[rMS-RPBEl] CoNiCu (P3m1), at 4 GPa: electronic density of states near the Fermi level (within about 0.2 eV) = 0.894 states/eV per atom, Fermi velocity averaged over the Fermi surface = 3.460 10⁵ m/s, spin polarisation in the vicinity of the Fermi level = -65.11 %, max. atomic spin moment m_s = 1.838 Bohr magnetons
[DFT (PBEsol)] In2BiSe (P4/mmm): electronic density of states near the Fermi level (within about 0.2 eV) = 0.365 states/eV per atom, Fermi velocity averaged over the Fermi surface = 9.388 10⁵ m/s